According to DFT (PBE), the scandium indium gallium nitride Sc<sub>3</sub>InGa<sub>2</sub>N<sub>6</sub> in #146 has a bulk modulus B of 140 GPa.

At the DFT-LDA level, a N substitutional on S in zirconium carbosulfide MAX phase in #194 (12.5% N-doped) (remark: doubtful: the average over energy may be far from the value at the Fermi level itself, and can even change the other way) shows an electronic density of states near the Fermi level (within about 0.4 eV) of 0.221 states/eV per atom.

At the DFT-LDA level, the (100) facet of orthorhombic platinum silicide in #62 (slab thickness = 5.6 Å) (remark: doubtful: it includes the strain energy of another functional's geometry) shows a specific surface energy of 1.85 J/m².

According to DFT (PBEsol), the (11-20) facet of Ga<sub>3</sub>PAsSb in #156 (slab thickness = 8.1 Å) has an electron affinity of 4.07 eV.